Benchmark for Co21B6Sn2 (Fm-3m)

Lattice constant a. Experiment gives 10.601 Å (Cr23C6 type (tau)). Calculations give 10.43 Å with PBEsol, 10.56 Å with PBE and 10.51 Å with r2SCAN.

Net moment. In the lab it is 0.514 μB (saturation moment per atom, tau (Cr23C6 type), per Co atom, extrapolated to 0 K and infinite field). Calculations give 0.924 μB/atom with r2SCAN, 1.006 μB/atom with MGGAC, 0.659 μB/atom with PBEsol and 0.681 μB/atom with PBE.